Calculated properties

When a freestanding HfO2 membrane with (001) faces and 6 cation layers, derived from the antipolar orthorhombic Pbca polymorph (indexing cell: 10.0 × 5.2 × 5.0 Å, adsorbates: none) is calculated with r²SCAN+rVV10 (remark: not checked against measurements; the k-mesh can miss a band edge), the ionisation energy (mean of both faces) is 7.08 eV, the electron affinity (mean of both faces) is 3.06 eV and the calculated band gap (counting any surface states) is 4.0 eV. When a (110) slab in vacuum with 10 cation layers cleaved from bulk rock-salt MgO (space group Fm-3m) (double-sided adsorption, 2 HF per side per (2×2) cell of 50 Å²) is calculated with one-shot HSE06 on r²SCAN+rVV10 orbitals and geometries (remark: not checked against measurements; sensitive to the arrangement of H; the k-mesh can miss a band edge), the ionisation energy (mean of both faces) is 7.55 eV, the electron affinity (mean of both faces) is 2.16 eV and the calculated band gap (counting any surface states) is 5.4 eV. We ran r²SCAN+rVV10 on a substrate-free Hf0.5Zr0.5O2 film 5 cation layers thick, cut parallel to the (-111) plane of the monoclinic P21/c crystal (layer-by-layer Hf/Zr alternation, 1 O per surface exchanged for F (2 F per O) in a 44 Å² cell) (remark: the same calculation in HSE06 missed its lab check; the k-mesh can miss a band edge) and found that its ionisation energy (from the bulk band edge, face with the higher vacuum level) is 7.41 eV and its ionisation energy (from the bulk band edge, face with the lower vacuum level) is 7.33 eV. When I41/amd TiO2 (anatase) as a freestanding (100) slab 8 cation layers thick (in-plane cell optimized, areas taken as A0 (as cut), no surface passivation) is calculated with r²SCAN+rVV10 (remark: not checked against measurements; the k-mesh can miss a band edge), the ionisation energy (mean of both faces) is 7.38 eV, the electron affinity (mean of both faces) is 4.75 eV and the calculated band gap (counting any surface states) is 2.6 eV. When a Pca2_1 ZrO2 (111) slab in vacuum (2 cation layers) (polarization along c, 1 F⁻ adsorbed on the positive surface and 1 O replaced by F on the negative surface per 46 Å² cell) is calculated with one-shot HSE06 on r²SCAN+rVV10 orbitals and geometries (remark: not checked against measurements; the k-mesh can miss a band edge), the ionisation energy (polarization's positive face) is 8.33 eV, the ionisation energy (polarization's negative face) is 7.76 eV, the electron affinity (polarization's positive face) is 2.89 eV, the electron affinity (polarization's negative face) is 2.32 eV and the calculated band gap (counting any surface states) is 5.4 eV. When a free-standing (001) film of 6 cation layers cut from polar orthorhombic (Pca21) HfO2 (polar axis c, 1×2 cell, with 2 × (OH⁻ added on the positive face and H⁺ added on the negative face), doped with 1 La for Hf and 1 interstitial H per 52 Å² cell, dopants in the middle layers) is calculated with r²SCAN+rVV10 (remark: not checked against measurements; sensitive to the arrangement of H; the k-mesh can miss a band edge), the ionisation energy (polarization's positive face) is 6.91 eV, the ionisation energy (polarization's negative face) is 6.99 eV, the electron affinity (polarization's positive face) is 2.61 eV, the electron affinity (polarization's negative face) is 2.69 eV and the calculated band gap (counting any surface states) is 4.3 eV. We ran r²SCAN+rVV10 on a freestanding (110)-oriented cubic fluorite CeO2 (Fm-3m) film 8 cation layers thick (2 H2O adsorbed on each surface per 42 Å² cell) (remark: not checked against measurements; sensitive to the arrangement of H; the k-mesh can miss a band edge) and found that its ionisation energy (mean of both faces) is 5.64 eV, its electron affinity (mean of both faces) is 3.56 eV and its calculated band gap (counting any surface states) is 2.1 eV. We ran one-shot HSE06 on r²SCAN+rVV10 orbitals and geometries on a (110) slab in vacuum with 12 cation layers cleaved from bulk rock-salt AlN (space group Fm-3m) (unpassivated) (remark: not checked against measurements; the k-mesh can miss a band edge) and found that its ionisation energy (mean of both faces) is 5.39 eV, its electron affinity (mean of both faces) is 2.96 eV and its calculated band gap (counting any surface states) is 2.4 eV. We ran one-shot HSE06 on r²SCAN+rVV10 orbitals and geometries on a Pca2_1 HfO2 (100) slab in vacuum (6 cation layers) (polar axis c, 1×2 cell, bare, doped with 1 Al for Hf and 1 interstitial H per 51 Å² cell, dopants in the second cation layer) (remark: not checked against measurements; includes a lasting rearrangement of the host; the k-mesh can miss a band edge) and found that its ionisation energy (face near the dopants) is 8.69 eV, its ionisation energy (far face) is 8.45 eV, its electron affinity (face near the dopants) is 3.14 eV, its electron affinity (far face) is 2.89 eV and its calculated band gap (counting any surface states) is 5.5 eV. When an isolated slab of 8 cation layers cleaved from bulk α-Al2O3 (corundum, R-3c) along the (01-12) plane (indexed with a = 4.8 Å, b = 4.8 Å, c = 13.0 Å, coverage of 1 HCl per 24 Å² on each surface) is calculated with r²SCAN+rVV10 (remark: not checked against measurements; sensitive to the arrangement of H; the k-mesh can miss a band edge), the ionisation energy (mean of both faces) is 8.44 eV, the electron affinity (mean of both faces) is 2.84 eV and the calculated band gap (counting any surface states) is 5.6 eV. When a wurtzite GaN (11-20) slab model (space group P63mc, 10 cation layers, no substrate) (1 NH3 adsorbed on each surface per 29 Å² cell) is calculated with r²SCAN+rVV10 (remark: the same calculation in HSE06 missed its lab check; sensitive to the arrangement of H; the k-mesh can miss a band edge), the ionisation energy (from the bulk band edge, mean of both faces) is 5.44 eV. We ran r²SCAN+rVV10 on a free-standing (-111) film of 6 cation layers cut from monoclinic (P21/c) HfO2 (bare, doped with 1 Ca for Hf and 1 O vacancy per 44 Å² cell, dopants in the second cation layer) (remark: not checked against measurements; the k-mesh can miss a band edge) and found that its ionisation energy (face near the dopants) is 6.43 eV, its ionisation energy (far face) is 6.84 eV, its electron affinity (face near the dopants) is 2.38 eV, its electron affinity (far face) is 2.79 eV and its calculated band gap (counting any surface states) is 4.0 eV. We ran one-shot HSE06 on r²SCAN+rVV10 orbitals and geometries on a freestanding (101)-oriented rutile GeO2 (P42/mnm) film 4 cation layers thick (unpassivated) (remark: this method missed its lab check; the k-mesh can miss a band edge) and found that its ionisation energy (from the bulk band edge, mean of both faces) is 8.65 eV. When a free-standing (100) film of 6 cation layers cut from polar orthorhombic (Pca21) ZrO2 (polar axis c, 1×2 cell, bare, doped with 1 Sr for Zr and 1 O vacancy per 51 Å² cell, dopants in the second cation layer) is calculated with one-shot HSE06 on r²SCAN+rVV10 orbitals and geometries (remark: not checked against measurements; includes a move of the O vacancy to the surface; the k-mesh can miss a band edge), the ionisation energy (face near the dopants) is 8.15 eV, the ionisation energy (far face) is 8.35 eV, the electron affinity (face near the dopants) is 2.92 eV, the electron affinity (far face) is 3.12 eV and the calculated band gap (counting any surface states) is 5.2 eV. When a free-standing (100) nanosheet of β-Ga2O3 (C2/m) containing 2 layers of cations (indexing cell: 12.2 × 3.0 × 5.8 Å, adsorbates: none) is calculated with r²SCAN+rVV10 (remark: not checked against measurements; the k-mesh can miss a band edge), the ionisation energy (mean of both faces) is 7.36 eV, the electron affinity (mean of both faces) is 4.50 eV and the calculated band gap (counting any surface states) is 2.9 eV. We ran one-shot HSE06 on r²SCAN+rVV10 orbitals and geometries on a freestanding (110)-oriented film of SnO2 in the α-PbO2 structure (Pbcn, 6 cation layers thick) (indexing cell: 4.7 × 5.7 × 5.2 Å, adsorbates: none) (remark: not checked against measurements; the k-mesh can miss a band edge) and found that its ionisation energy (mean of both faces) is 8.31 eV. We ran one-shot HSE06 on r²SCAN+rVV10 orbitals and geometries on a free-standing (001) film of 6 cation layers cut from polar orthorhombic (Pca21) ZrO2 (polar axis c, 1×2 cell, with 2 × (OH⁻ added on the positive face and H⁺ added on the negative face), doped with 1 Ti for Zr per 53 Å² cell, dopants in the outermost cation layer at the polarization's negative face) (remark: not checked against measurements; sensitive to the arrangement of H; the k-mesh can miss a band edge) and found that its ionisation energy (polarization's positive face) is 7.56 eV, its ionisation energy (polarization's negative face) is 6.67 eV, its electron affinity (polarization's positive face) is 2.22 eV, its electron affinity (polarization's negative face) is 1.33 eV and its calculated band gap (counting any surface states) is 5.3 eV.